DFT results

HfO₂/SiO₂ bilayer on (001)-oriented Si₀.₇₅Ge₀.₂₅ epitaxially strained to the Si lattice, O atom (bonded to 2 Si at 1.61 to 1.64 Å with an angle of 128°; 3.8 Å from the defect's centre; 0.9 Å into the amorphous SiO2 from the Si0.75Ge0.25/SiO2 interface at the channel's upper face) at P on Si's site with added H (charge 0; 1.9 Å into the Si0.75Ge0.25 from the Si0.75Ge0.25/SiO2 interface at the channel's upper face) in a stack
functional: hybrid DFT (HSE06)
remark: one small model of the interface; the alloy is an ordered stand-in
intrinsic-atomic-orbital (IAO) charge of O (ground state): -0.91 e

HfO₂/SiO₂ gate stack on Si(110), O atom (bonded to 1 H at 0.96 Å and 2 Hf at 2.00 to 2.33 Å; bonded to the added H; 2.9 Å into the amorphous HfO2 from the SiO2/HfO2 interface nearest the channel's lower face) at interstitial H (charge +1; 2.4 Å into the amorphous HfO2 from the SiO2/HfO2 interface nearest the channel's lower face) in a stack
functional: hybrid DFT (HSE06)
remark: one small model of the interface
intrinsic-atomic-orbital (IAO) charge of O (ground state): -0.75 e

amorphous HfO2 on amorphous SiO2, O atom (bonded to 3 Hf at 1.97 to 2.09 Å; 3.8 Å from the defect's centre; 3.2 Å into the amorphous HfO2 from the other interface) at an O vacancy (charge +1; spin moment 1 μB; 5.5 Å into the amorphous HfO2 from the interface) in a stack
functional: hybrid DFT (HSE06)
remark: one small model of the interface
intrinsic-atomic-orbital (IAO) charge of O (ground state): -0.68 e

Si₃N₄/GaN structure with polar interfaces, added O atom (bonded to 1 H at 0.96 Å and 1 Si at 1.64 Å with an angle of 122°; 1.2 Å into the amorphous Si3N4 from the interface at the N face (000-1) of GaN) at a Si dangling bond (backed by three N) with added OH (charge 0; 1.4 Å into the amorphous Si3N4 from the interface at the N face (000-1) of GaN) in a stack
functional: hybrid DFT (HSE06)
remark: one small model of the interface
intrinsic-atomic-orbital (IAO) charge of O (ground state): -0.82 e

amorphous Hf0.5Zr0.5O2 on amorphous SiO2, O atom (bonded to 1 Si at 1.61 Å and 1 Zr at 1.94 Å with an angle of 136°; 2.8 Å from the defect's centre; 0.4 Å into the amorphous SiO2 from the interface) at an O vacancy (charge 0; 0.3 Å into the amorphous Hf0.5Zr0.5O2 from the interface) in a stack
functional: hybrid DFT (HSE06)
remark: one small model of the interface
intrinsic-atomic-orbital (IAO) charge of O (ground state): -0.84 e